[r²SCAN] ordered Hf0.5Zr0.5O2 (space group Pc, no. 7), (Y_Hf–V_O) defect complex, polar orthorhombic polymorph, (001) planes occupied alternately by hafnium and zirconium, defect of net charge +1 at the oxygen position 2.04 to 2.13 Å from 2 Hf and 2.17 Å from 1 Zr (remark: such values missed their lab check): O 1s binding energy shift relative to defect-free bulk in the initial-state approximation (single atom 3.7 Å from the defect centre) = 0.17 eV, O 1s binding energy shift from the defect-free crystal in the initial-state approximation, for one atom 4.9 Å from the defect centre (lower value of 2 site types at this distance) = 0.29 eV, initial-state O 1s core-level binding energy shift relative to the pristine crystal, averaged over 2 atoms at 4.9 Å from the defect center (higher value of 2 inequivalent site types at that distance) = 0.40 eV
[r²SCAN] monoclinic hafnium dioxide (space group P21/c, no. 14), (Zr_Hf–H_i) defect complex, q = -1 (remark: such values missed their lab check): O 1s binding energy shift from the defect-free crystal in the initial-state approximation, for one atom 1.9 Å from the defect centre (lower value of 2 site types at this distance) = -0.38 eV, initial-state chemical shift of the oxygen 1s binding energy, referenced to the perfect lattice, for the atom with the higher value of 2 distinct kinds lying 1.9 Å from the centre of the defect = -0.13 eV, O 1s binding energy shift relative to defect-free bulk in the initial-state approximation (single atom 2.0 Å from the defect centre) = -0.51 eV, O 1s binding energy shift relative to defect-free bulk in the initial-state approximation (single atom 2.3 Å from the defect centre) = -0.11 eV, O 1s binding energy shift relative to defect-free bulk in the initial-state approximation (single atom 2.8 Å from the defect centre) = -0.27 eV, O 1s binding energy shift from the defect-free crystal in the initial-state approximation, for one atom 3.0 Å from the defect centre (lower value of 2 site types at this distance) = -0.33 eV
[r²SCAN] alpha-aluminium oxide, Sc_Al center, q = 0 (remark: such values missed their lab check): mean initial-state O 1s binding energy shift of 3 atoms at 2.0 Å from the defect centre, relative to the pristine crystal = -0.05 eV, mean initial-state O 1s binding energy shift of 3 atoms at 2.1 Å from the defect centre, relative to the pristine crystal = -0.10 eV, mean initial-state O 1s binding energy shift of 3 atoms at 3.2 Å from the defect centre, relative to the pristine crystal = 0.05 eV, mean initial-state O 1s binding energy shift of 3 atoms at 4.2 Å from the defect centre, relative to the pristine crystal = -0.09 eV, mean initial-state O 1s binding energy shift of 2 atoms at 5.0 Å from the defect centre, relative to the pristine crystal = 0.08 eV